Q: What does r2SCAN+rVV10 give for SbSBr (space group Pnma, no. 62)?
A: The frequency of the strongest Raman line is 50 cm⁻¹, the scattering efficiency of the strongest Raman line above 50 cm⁻¹ is 5268.6 10⁻⁹ per cm and steradian, the scattering efficiency of all the Raman lines above 50 cm⁻¹, longitudinal ones aside is 18903.2 10⁻⁹ per cm and steradian and the share of the strongest Raman line in the area of all above 50 cm⁻¹, longitudinal ones aside is 28 %.